NiCoAsP (P-3m1, #164), (4+4) SL by GGA-PBE => theoretical density 7.024 g/cm³, average nearest-neighbor distance 2.349 Å, unit cell dimension a 3.487 Å, lattice parameter c 20.07 Å, average nearest-neighbor distance around As (CN = 6) 2.403 Å, average nearest-neighbor distance around P (CN = 6) 2.343 Å
InAlCu<sub>2</sub>Co<sub>2</sub> (P3m1, #156), (1+1) SL by SevenNet-0 (machine-learned potential) => V/N 14 Å^3/atom
Nb<sub>4</sub>CNO<sub>2</sub> (R-3m, #166), (2+2) SL by GGA-PBEsol => theoretical density 8.027 g/cm³, average nearest-neighbor distance 2.175 Å, unit cell dimension a 3.193 Å, lattice parameter c 60.40 Å, average nearest-neighbor distance around C (CN = 6) 2.143 Å, average nearest-neighbor distance around N (CN = 6) 2.119 Å
PtPdGeSi (P2<sub>1</sub>, #4), (2+2) SL by GGA-PBE => ΔE<sub>f</sub> -0.5 eV atom⁻¹
Bi<sub>2</sub>CuNiMn<sub>2</sub> (P-4m2, #115) by GGA-PBEsol => net magnetic moment μ 1.5 μB/atom
Ta<sub>2</sub>AgKO<sub>6</sub> (P4/mmm, #123), (1+1) SL by GGA-PBE => compression modulus 196 GPa
FePdNiPt (P4/mmm), 1 + 1 superlattice by MACE-MPA-0 (machine-learned potential) => C<sub>44</sub> 117.3 GPa, VRH Poisson's ratio 0.306, longitudinal acoustic velocity (polycrystalline average) 5.034 km s⁻¹, polycrystalline shear wave velocity 2.662 km s⁻¹, elastic-constant Debye temperature T<sub>D</sub> 369.5 K
HfZr2MoC2N2 (Cm), 1 + 1 superlattice by optB88-vdW => V/N 12 Å^3/atom